BaAl<sub>2</sub>Ge<sub>2</sub> (I4/mmm), Si on the Ge site (Si<sub>Ge</sub>), 1/10 substitution by optB88-vdW -> DOS within ~0.4 eV of E<sub>F</sub> 0.242 states/eV per atom
SrZn<sub>2</sub>Al<sub>5</sub> (Immm), Cd on the Al site (Cd<sub>Al</sub>) (7-fold site), 1/20 substitution by PBEsol -> DOS within ~0.4 eV of E<sub>F</sub> 0.297 states/eV per atom
BaCu2Si (C2/m) by PBEsol -> DOS within ~0.4 eV of E<sub>F</sub> 0.439 states/eV per atom
TaNbMoP3 (Cm), neutral Ta-on-Mo antisite, 36-atom cell by r²SCAN+SOC -> DOS within ~0.4 eV of E<sub>F</sub> 0.337 states/eV per atom
Hf<sub>2</sub>Nb<sub>4</sub>CN<sub>5</sub> (P3m1), neutral Hf vacancy (V<sub>Hf</sub>) (next to 6 N), 48-atom host supercell by BEEF-vdW -> DOS within ~0.4 eV of E<sub>F</sub> 0.260 states/eV per atom
Y<sub>3</sub>PtNi<sub>8</sub> (Cm), neutral Y on the Ni site (Y<sub>Ni</sub>) (site 3 of 4), 36-atom host supercell by HSE06 -> DOS within ~0.4 eV of E<sub>F</sub> 0.490 states/eV per atom
NiAu<sub>2</sub>Ag<sub>3</sub>Pd<sub>6</sub>In<sub>3</sub> (Cm) by r²SCAN (remark: doubtful: the run may have ended in a false, metastable or unconverged electronic or spin state) -> DOS within ~0.4 eV of E<sub>F</sub> 0.596 states/eV per atom, spin polarization near the Fermi level -30.28 %, maximum atom-resolved spin moment 0.979 μB, formation energy referenced to the R3m phases of AuAgPd<sub>2</sub>In and NiAgPd<sub>2</sub>In 16.67 meV atom⁻¹
Sn<sub>2</sub>Si<sub>7</sub>C (R3m), O on the C site (O<sub>C</sub>), 1/4 substitution by N12 -> DOS within ~0.4 eV of E<sub>F</sub> 0.111 states/eV per atom
MgCuO2 (Cmme), Ag substituting for Cu, 1 in 8 by vdW-DF-cx -> DOS within ~0.4 eV of E<sub>F</sub> 0.278 states/eV per atom
Ti<sub>2</sub>Cr<sub>2</sub>AlC<sub>3</sub> MAX phase by mBEEF -> DOS within ~0.4 eV of E<sub>F</sub> 0.334 states/eV per atom, spin polarization near the Fermi level 30.89 %, maximum atom-resolved spin moment 2.263 μB
Hf<sub>2</sub>MoPd (Fm-3m), neutral Pd on the Mo site (Pd<sub>Mo</sub>), 32-atom host supercell by r²SCAN+SOC -> DOS within ~0.4 eV of E<sub>F</sub> 0.583 states/eV per atom
TiAgZnIn (P4mm), Sn on the In site (Sn<sub>In</sub>), 1/8 substitution by WC -> DOS within ~0.4 eV of E<sub>F</sub> 0.577 states/eV per atom
PdAu<sub>4</sub>Ag<sub>4</sub> (I4/mmm), Pt on the Ag site (Pt<sub>Ag</sub>), 1/12 substitution by HSEsol -> DOS within ~0.4 eV of E<sub>F</sub> 0.234 states/eV per atom
SrCu12 (C2/m) by BEEF-vdW -> DOS within ~0.4 eV of E<sub>F</sub> 0.319 states/eV per atom
PdSn<sub>2</sub> (Fm-3m), neutral Sn vacancy (V<sub>Sn</sub>), 24-atom host supercell by HSE06 -> DOS within ~0.4 eV of E<sub>F</sub> 0.354 states/eV per atom
Ca<sub>2</sub>Al<sub>3</sub>Si<sub>4</sub> (P2<sub>1</sub>), neutral Al on the Ca site (Al<sub>Ca</sub>) (18-fold site), 36-atom host supercell by PBEsol -> DOS within ~0.4 eV of E<sub>F</sub> 0.357 states/eV per atom
TaCrN (P31m), O on the N site (O<sub>N</sub>) (site 2 of 2), 1/9 substitution by BEEF-vdW -> DOS within ~0.4 eV of E<sub>F</sub> 0.802 states/eV per atom
B2 VRu by PBEsol -> DOS within ~0.4 eV of E<sub>F</sub> 1.625 states/eV per atom
Ti<sub>4</sub>Mo<sub>4</sub>C<sub>3</sub>N<sub>5</sub> (P3m1), B on the N site (B<sub>N</sub>) (site 3 of 5), 20% B substitution by PBEsol -> DOS within ~0.4 eV of E<sub>F</sub> 0.580 states/eV per atom
Ta<sub>6</sub>Ga<sub>5</sub> (P6<sub>3</sub>/mmc), neutral Ta vacancy (V<sub>Ta</sub>) (11-fold site), 44-atom host supercell by HSE06 -> DOS within ~0.4 eV of E<sub>F</sub> 0.350 states/eV per atom
Zr<sub>3</sub>CoGe<sub>2</sub> (Pnma) by r²SCAN+rVV10 -> DOS within ~0.4 eV of E<sub>F</sub> 0.642 states/eV per atom
PdNi<sub>2</sub>Ge<sub>2</sub> (P1), In on the Pd site (In<sub>Pd</sub>) (12-fold site), 1/6 substitution by r²SCAN+SOC -> DOS within ~0.4 eV of E<sub>F</sub> 0.420 states/eV per atom
Mg<sub>2</sub>Si (magnesium silicide) (P4/nmm), neutral O interstitial defect (O<sub>i</sub>), 24-atom host supercell by PBEsol -> DOS within ~0.4 eV of E<sub>F</sub> 0.243 states/eV per atom
Nb<sub>2</sub>Ni<sub>7</sub> (C2/m), vanadium on the Nb site, 25% V substitution by optB88-vdW -> DOS within ~0.4 eV of E<sub>F</sub> 0.957 states/eV per atom
Hf<sub>5</sub>Sb<sub>3</sub> (Fmmm), neutral Hf vacancy (V<sub>Hf</sub>) (11-fold site), 32-atom host supercell by v2-sregTM -> DOS within ~0.4 eV of E<sub>F</sub> 0.552 states/eV per atom
rocksalt hafnium carbide, Al on the Hf site (Al<sub>Hf</sub>), 1/16 substitution by HSEsol -> DOS within ~0.4 eV of E<sub>F</sub> 0.142 states/eV per atom
Ta<sub>6</sub>TiC<sub>7</sub> (R-3m) by MS-B86bl -> DOS within ~0.4 eV of E<sub>F</sub> 0.299 states/eV per atom
Ba2MgPd4Sb3 (P-4m2) by HSEsol -> DOS within ~0.4 eV of E<sub>F</sub> 0.369 states/eV per atom
Hf<sub>2</sub>V<sub>3</sub>Rh (R-3m), neutral Rh on the Hf site (Rh<sub>Hf</sub>), 24-atom host supercell by optB88-vdW -> DOS within ~0.4 eV of E<sub>F</sub> 1.107 states/eV per atom
Mg<sub>2</sub>ScPd<sub>3</sub> (P4/mmm), neutral Pd vacancy (V<sub>Pd</sub>) (next to 8 Mg and 6 Pd), 48-atom host supercell by r²SCAN+D3(BJ) -> DOS within ~0.4 eV of E<sub>F</sub> 0.399 states/eV per atom
Pd2In3 (P-3m1), Ag substituting for Pd, 1 in 12 by r²SCAN -> DOS within ~0.4 eV of E<sub>F</sub> 0.255 states/eV per atom
Pt<sub>3</sub>In<sub>2</sub> (P6<sub>3</sub>/mmc), Cd on the In site (Cd<sub>In</sub>) (site 2 of 3), 1/16 substitution by HISS -> DOS within ~0.4 eV of E<sub>F</sub> 0.187 states/eV per atom